First-principles data

We ran r²SCAN on tetragonal InPd5Sb (space group P4/mmm, #123) and found that its computed band gap is 0.00 eV. We ran HISS on rhombohedral CdCr2C (space group R3m, #160) (at the lattice parameters of Cr2AlC) and found that its density of states within about 0.2 eV of the Fermi level is 0.629 states/eV per atom and its mean Fermi velocity is 2.822 10⁵ m/s. When orthorhombic SnV2Nb (space group Ama2, #40) is calculated with HISS+SOC, the volume is 16.1 Å³ per atom. When TaNiAgAl (space group F-43m) is calculated with SCAN (remark: doubtful: it includes the strain energy of another functional's geometry), the energy of formation is -0.04 eV per atom. We ran r²SCAN on hexagonal CdCuCe (space group P-62m, #189) and found that its computed band gap is 0.00 eV. We ran HSE12s on BaRu2AsP (space group I4mm) and found that its lowest optical phonon at the zone centre (negative if imaginary) is 77.08 cm⁻¹. We ran GGA-PBEsol on tetragonal NiPd2Mn2Co3 (space group P-4m2, #115) and found that its energy of formation is 0.10 eV per atom. We ran GGA-PBEsol on cubic RuNi (space group Pm-3m, #221) and found that its volume is 11.9 Å³ per atom.